When the reaction MoO2Br2* → MoOBr2* + O* on Mo(110) precovered with 3.6 Br per nm² (1.12 nm² cell) is calculated with rev-vdW-DF2 (remark: this method missed its lab check on clean surfaces' barriers; the layer rearranges into a higher form than its reference, and a lower one may exist), the saddle-point energy with respect to the gaseous reactant is -4.12 eV and the transition-state destabilization relative to the clean surface, both energies referenced to the gas (positive = less stable) is 0.96 eV.
When the reaction Ru(cymene)(chd)* → Ru(cyclo[CH2CHCHCHCHCH])(cymene)* + H* on Ru(0001) precovered with 5.7 NH per nm² (1.59 nm² cell, chd: 1,3-cyclohexadiene, cymene: p-cymene) is calculated with r²SCAN+rVV10//rev-vdW-DF2 (remark: the same calculation in rev-vdW-DF2 missed its lab check on clean surfaces' barriers; any barrier to entering the layer is left out), the saddle-point energy with respect to the gaseous reactant is -0.54 eV.